Calculated properties

Task: estimate the GGA-PBEsol result for In3PSb2 (I-4m2).
Answer: shear modulus (Hill average) 23.03 GPa, Young's modulus (Hill average) 59.71 GPa, elastic constant C11 84.76 GPa, elastic constant C12 23.92 GPa, elastic constant C13 38.46 GPa and elastic constant C33 69.19 GPa